DFT results

PBEsol+D3 predicts that MgCdZn2O4 in Amm2 (+2.4% biaxial strain in the (001) plane, other dimensions held) has a m<sub>h</sub>* (harmonic average over directions) of 0.493 m₀, an E(ε) − E(0) of 12.93 meV per atom and an avg. in-plane stress (+ = tension) of 6.343 GPa.
PBE+D3(BJ) predicts that Sn<sub>2</sub>PbBaO<sub>6</sub> in No. 38 (ε<sub>biax</sub> = -1% in the (001) plane) (remark: doubtful) has a m<sub>h</sub>* (harmonic average over directions) of 1.403 m₀.
DFT-PBE gives Mg<sub>2</sub>STe in No. 123 (remark: doubtful) a m<sub>h</sub>* (harmonic average over directions) of 0.359 m₀.
DFT (r2SCAN) predicts that stishovite (SiO2) in P42/mnm has a m<sub>h</sub>* (harmonic average over directions) of 1.237 m₀.
r2SCAN+rVV10 predicts that MoWO<sub>6</sub> in No. 4 has a m<sub>h</sub>* (harmonic average over directions) of 1.673 m₀.
DFT-PBE gives beta-Si<sub>3</sub>N<sub>4</sub> (ε<sub>biax</sub> = -1% in the (10-10) plane) a m<sub>h</sub>* (harmonic average over directions) of 1.060 m₀, an E(ε) − E(0) of 3.223 meV per atom and an avg. in-plane stress (+ = tension) of -4.795 GPa.
WC predicts that Zn<sub>5</sub>SSe<sub>4</sub> in No. 119 has a m<sub>h</sub>* (harmonic average over directions) of 0.251 m₀.
DFT-PBE gives GaScO<sub>3</sub> in No. 161 (uniaxially strained by -3% along [0001]) (remark: doubtful) a m<sub>h</sub>* (harmonic average over directions) of 0.994 m₀.
DFT-PBE predicts that wurtzite MgO in P63mc (+3.6% shear strain between [1-100] and [0001]) has a m<sub>h</sub>* (harmonic average over directions) of 1.027 m₀, an E(ε) − E(0) of 2.885 meV per atom and a shear stress τ of 2.110 GPa.
DFT-PBE predicts that Na4SSe in Amm2 (on the lattice of Ag4SSe) has a m<sub>h</sub>* (harmonic average over directions) of 0.603 m₀.
DFT (LDA) predicts that CsNC in No. 38 has a m<sub>h</sub>* (harmonic average over directions) of 1.764 m₀.
DFT-PBEsol gives Y2Si2O7 in P21/m (-2% uniaxial strain along [100]) (remark: doubtful) a m<sub>h</sub>* (harmonic average over directions) of 4.015 m₀.
r2SCAN+rVV10 gives Cd5Se4Te in I-4m2 a m<sub>h</sub>* (harmonic average over directions) of 0.231 m₀.
DFT-PBE predicts that GaAlCu<sub>2</sub>O<sub>4</sub> in No. 164 (-3% (0001) biaxial strain, out-of-plane dimension fixed) (remark: doubtful) has a m<sub>h</sub>* (harmonic average over directions) of 3.953 m₀ and an avg. in-plane stress (+ = tension) of -11.12 GPa.
DFT-PBE predicts that Sc<sub>2</sub>O<sub>3</sub> in No. 160 (uniaxially strained by -2.4% along [11-20]) has a m<sub>h</sub>* (harmonic average over directions) of 0.965 m₀, an E(ε) − E(0) of 3.226 meV per atom and a σ<sub>uniaxial</sub> (tensile > 0) of -3.353 GPa.
r2SCAN+rVV10 predicts that Al<sub>5</sub>GaP<sub>3</sub>As<sub>3</sub> in No. 156 (ε<sub>biax</sub> = +2% in the (0001) plane) has a m<sub>h</sub>* (harmonic average over directions) of 0.302 m₀.
DFT-PBE predicts that In<sub>2</sub>AlSc<sub>5</sub>N<sub>8</sub> in No. 3 (ε<sub>biax</sub> = -1.5% in the (001) plane) has a m<sub>h</sub>* (harmonic average over directions) of 0.519 m₀.
DFT-PBEsol gives AlGa<sub>2</sub>GdO<sub>6</sub> in No. 146 (remark: doubtful) a m<sub>h</sub>* (harmonic average over directions) of 2.802 m₀.
WC predicts that AlIn<sub>3</sub>P<sub>4</sub> in No. 215 has a m<sub>h</sub>* (harmonic average over directions) of 0.221 m₀.
DFT-PBE gives ZnB2ZrO6 in R-3, rhombohedral (in the CdB2ZrO6 lattice) a m<sub>h</sub>* (harmonic average over directions) of 1.473 m₀.
GFN1-xTB (tight binding) predicts that Cu<sub>4</sub>ClI<sub>3</sub> in No. 8 ([001]–[010] shear strain: +5.4%) has a m<sub>h</sub>* (harmonic average over directions) of 1.239 m₀, an E(ε) − E(0) of 3.960 meV per atom and a shear stress τ of 0.854 GPa.
DFT (LDA) gives Pb<sub>4</sub>SSe<sub>2</sub>Te in No. 6 a m<sub>h</sub>* (harmonic average over directions) of 0.229 m₀.
DFT (LDA) predicts that LiZnN in P-43m has a m<sub>h</sub>* (harmonic average over directions) of 0.441 m₀, a G<sub>H</sub> of 79.40 GPa, a modulus of elasticity (Hill average) of 195.4 GPa, a maximum phonon frequency at Γ (simulation cell) of 549.9 1/cm and a total-energy difference E − E(ordered F-43m) of 82.20 meV per atom.
DFT-PBE predicts that CaCd2P2 in P-3m1 has a m<sub>h</sub>* (harmonic average over directions) of 0.173 m₀.